Computed values

r2SCAN gives the Li6Si (0001) surface (space group R-3m) a vacuum work function of 3.07 eV. r2SCAN predicts that the UAl2Ge (112) surface (space group P4/mmm) has an E_surf of 1.13 J/m². r2SCAN+rVV10 gives Y4AsTe3 (space group R-3m) a net magnetization of 0.00 Bohr magnetons per atom. r2SCAN predicts that a neutral Bi vacancy in LiBiBr4 (space group C2/m) has a total magnetic moment difference (cell with one vacancy minus perfect cell) of 1 μB.